cubic InAl₃P₄ (space group P-43m, no. 215), point defect Sb_In, ordered phase of the alloy
functional: DD-RSH-CAM
ZPL position for hole capture by a center of charge +1: 1.39 eV
relaxation energy E_rel (hole capture, initial charge +1): 0.24 eV
⟨ħω⟩ (h⁺ capture, initial q = +1): 42 meV
lower bound on the electron–phonon coupling strength (Huang–Rhys S) for hole capture at defect charge +1: 5.7
classical nonradiative hole-trapping barrier (defect charge +1 before capture): 1.36 eV
emission peak energy for radiative hole capture in charge state +1: 1.15 eV

cubic MgZn₃Se₄ (space group P-43m, no. 215), point defect Na_Mg, ordered phase of the alloy
functional: r2SCAN with HSE06 band edges + a polaron self-interaction correction
remark: not converged with the cell's size; this method missed its lab check on levels
zero-phonon energy for electron capture at a centre of charge 0: 2.04 eV
relaxation energy for electron capture in charge state 0: 0.35 eV
mean phonon energy ħω for electron capture at q = 0: 21 meV
lower bound on the Huang–Rhys factor S for electron capture in charge state 0: 16.4
configuration-coordinate crossing-point barrier for electron capture by the 0 charge state: 2.08 eV
FWHM at 300 K of the luminescence from electron capture by a centre of charge 0: 0.32 eV